Computed values

tetragonal Cu₃Pt₄Si in I4/mmm, tetragonal was studied in DFT-r2SCAN, where its shear modulus μ equals 67.7 GPa, its modulus of elasticity in tension equals 184 GPa, its negative ratio of transverse to axial strain equals 0.36, its crystal density equals 15.4 g/cm^3, its bulk modulus of elasticity equals 220 GPa and its universal anisotropy factor AU equals 1.1.
Within DFT-HSE06, monoclinic RhLiK₃O₄ in C2/c, monoclinic is found to have a calculated Eg of 2.78 eV.
hexagonal Zn₃TmP₃ in P6₃/mmc, hexagonal was studied in DFT-r2SCAN, where its CBM effective mass equals 0.47 m0.
Within DFT-HSE06, triclinic CdCuAg₂Br₆ in P1, triclinic is found to have a maximum magnitude of the atomic-sphere moment μ(Cu) of 0.56 μB.